When Ga2AlSb3 (Imm2) is calculated with PBE0@PBE, the computed band gap is 1.78 eV. We ran vdW-DF-cx on Cu substituting for Cd in Mg4CdO5 (I4/m) (1 in 4) and found that its net spin moment of the cell is 1 μB and its largest spin moment on one atom is 0.543 μB.